First-principles data

β-Ga2O3 (space group C2/m), Ca on Ga's site next to In on Ga's site, charge +1, spin 1, on the Ga site with 6 O at a mean 2.00 Å and the Ga site with 6 O at a mean 2.00 Å, about C1 symmetry, nucleus: Ga with 6 O at 1.93 to 2.07 Å, 5.26 Å from the atom with the most spin; DFT-HSE06; quadrupole coupling eQVzz/h of ⁶⁹Ga 16.2 MHz; field-gradient asymmetry η 0.74; net spin on the atom (in its Voronoi cell) -0.005 electrons; net s spin on the atom (in its PAW sphere) -0.003 electrons; net p spin on the atom (in its PAW sphere) -0.005 electrons
wurtzite gallium mononitride (space group No. 186), Mo interstitial defect (Moᵢ), charge +2, spin 1, about Cs symmetry, nucleus: Ga with 4 N at 1.91 to 1.99 Å, 3.87 Å from the atom with the most spin, mean of 2 alike; PBEsol on HSE06 geometries; quadrupole coupling eQVzz/h of ⁶⁹Ga 19.0 MHz; net spin on the atom (in its Voronoi cell) 0.002 electrons